Formula & Space group & System & Method & Remark & Electron affinity [eV] & measured \\
\hline
K2RuBr6 & C2/m & (110) surface, 11.7 Å film & hybrid DFT (HSE06) & - & 5.2 & - \\
YAlO3 (yttrium aluminum oxide) & Pmc21 & (110) facet, 11.8 Å film & HSEsol & - & 1.9 & - \\
ScSb3Se4Te2 & - & 2D slab & DFT (PBEsol) & doubtful & 4.8 & - \\
InAlNSb & P3m1 & (11-20) surface, 7.8 Å film & DFT (r2SCAN) & - & 4.6 & - \\
TaYN2O(010) surface & Pmc21 & 12.2 Å film & vdW-DF3-opt2 & - & 3.2 & - \\
SrTiSb2 (strontium titanium antimonide) & R-3m & (11-20) facet, 4.1 Å film & HSEsol & doubtful: this k-mesh is coarse for a metal & 3.2 & - \\
M-fergusonite NbLuO4(110) surface & - & 14.0 Å film & DFT (r2SCAN) & - & 1.9 & - \\
FrK2NbO4 & I-42m & (100) surface, 13.0 Å film & HISS & - & 1.9 & - \\
CdSe & P42/mnm & (101) surface, 11.2 Å film & hybrid DFT (HSE06) & - & 4.1 & CdSe (hexagonal, P63mc): electron affinity = 4.95 eV \\
B5SbAs4(11-20) surface & R3m & 6.9 Å film & vdW-DF-C09 & - & 4.7 & - \\
Hf3S2SeTe3 & R3 & 2D slab, 1 layer & optB88-vdW & doubtful & 4.8 & - \\
Be2Zn3Se5 (beryllium zinc selenide) & R3m & (11-20) facet, 7.7 Å film & DFT (PBEsol) & - & 3.4 & - \\
Hf2Zr3Se10 (hafnium zirconium selenide) & C2/m & 2D slab, 2 layers & r2SCAN+D3(BJ)-ATM & - & 5.1 & - \\
CuCd2InSe4 (copper cadmium indium selenide) & Cm & (010) facet, 8.4 Å film & hybrid DFT (HSE06) & - & 4.0 & - \\
In2Ga3As3Sb2 & Imm2 & (100) surface, 8.5 Å film & hybrid DFT (HSE06) & - & 3.7 & - \\
PbCdBr2I2 & C2/m & sheet, 1 layer & rVV10 & - & 4.1 & - \\